[r²SCAN] AlSbO4 (Cmmm, no. 65): density = 5.77 g/cm³, energy above competing phases = 8 meV/atom, cohesive energy = 5.22 eV/atom
[r²SCAN] V2Hf3C2 (I4/mmm, no. 139): largest atomic moment = 1.56 μB, magnetisation = 0.00 T, size of the spin polarisation at Fermi level = 0.00 %, lead of parallel spins over the best other order = -269.9 meV per magnetic atom
[r²SCAN] Ta2HfSi2N6 (R-3m, no. 166): volume = 10.9 Å³/atom
[r²SCAN] PtMn2O6 (P4_2/mnm, no. 136): formation energy = -1.54 eV/atom
[r2SCAN+U] CrHo2O5 (Pnma, no. 62): energy above competing phases = 22 meV/atom
[r2SCAN+U+rVV10] WMn2O7 (C2/c, no. 15): formation energy = -1.93 eV/atom
[HSE] Mo3LaSr3O12 (P-1, no. 2): computed band gap = 1.19 eV
[r2SCAN+U] In2FeMnO6 (Pnma, no. 62): computed band gap = 1.71 eV
[r²SCAN] SrInRuO5 (Pbam): formation energy = -1.88 eV/atom
[r²SCAN] RuGa2O5 (P2/m, no. 10): volume = 10.8 Å³/atom
[r²SCAN] Ir8Ni8Sc6Si7 (Fm-3m, no. 225): shear modulus = 92 GPa, Young's modulus = 240 GPa
[HSE] high-temperature BaSiO3: computed band gap = 6.38 eV
[a learned potential, on a structure that the potential relaxed and DFT didn't] InF (P4/nmm): volume by a learned potential, on a structure that it relaxed and DFT didn't = 20.09 Å³ per atom, formation energy by a learned potential, on a structure that it relaxed and DFT didn't = -1.750 eV per atom, energy above rivals by a learned potential, on a structure that it relaxed and DFT didn't = 82 meV per atom
[r²SCAN] ZrSi2N4 (P-3m1, no. 164): shear modulus = 82 GPa, Young's modulus = 193 GPa
[r²SCAN] Al3Zn5Cu2Ni8Ta2 (R3m, no. 160): density = 9.13 g/cm³, cohesive energy = 4.29 eV/atom, states at Fermi level = 0.432 per eV per atom
[r²SCAN] (01-11)-oriented IrGa2O6 surface (P321, no. 150) (remark: may be polar): surface energy = 1.08 J/m2
[r2SCAN+rVV10] ZrPd2BiS6 (Pm, no. 6): volume = 21.7 Å³/atom
[r²SCAN] VCuSi (P4/nmm): net magnetic moment = 0.00 μB/atom
[G0W0@r2SCAN] palmierite-type Nb2Ba3O8 (R-3m, no. 166): computed excess of the least direct gap over the band gap by G0W0, before the exciton = 0.09 eV
[r²SCAN] Mo2ThInN5 (P4/nmm, no. 129): density = 8.61 g/cm³, energy above competing phases = 314 meV/atom, cohesive energy = 5.39 eV/atom, states at Fermi level = 0.29 per eV per atom
[r2SCANh] W2V2SrBa3O12 (R-3, no. 148): density = 7.15 g/cm³, energy above competing phases = 60 meV/atom
[r²SCAN] LuNi7O12 (Im-3), (110) surface: surface energy = 1.73 J/m2
[r2SCAN+D4] HgSe (P-3m1, no. 164): net magnetic moment = 0.00 μB/atom
[r²SCAN] NbMn3Ni5 (R3): shear modulus = 67 GPa, Young's modulus = 176 GPa
[r²SCAN] Ni2SrC2 (Pbam, no. 55): net magnetic moment = 0.00 μB/atom
[r2SCAN+rVV10] Ba2Sb (I4/mmm): formation energy = -1.06 eV/atom
[r2SCAN+rVV10] NiAs2S4 (P2_1/c, no. 14): computed band gap = 0.62 eV
[r²SCAN] AlMnPt2 (I4/mmm, no. 139) (remark: the magnetic order is undecided): net magnetic moment = 0.00 μB/atom
[r2SCAN+DMFT at 600 K with a fixed double counting] KBaFeRu3As4 (Pmm2), double counting: fixed, bands: r2scan, kelvin: 600: magnetic ions' share of the states at the poorer edge of the gap by DMFT, taken as 0 if there is no gap or a wide band sets it = 0.00 %
[r²SCAN] Al2NiMn (P4/mmm, no. 123): volume = 12.8 Å³/atom
[r2SCAN+rVV10] NdTlTe2 (R-3m, no. 166): density = 6.99 g/cm³, energy above competing phases = -29 meV/atom; vs observed: density = 6.9 g/cm³ (α-NaFeO2 type, X-ray density)
[r2SCAN+rVV10] Cu2SnTaTe5 (P21/m): net magnetic moment = 0.00 μB/atom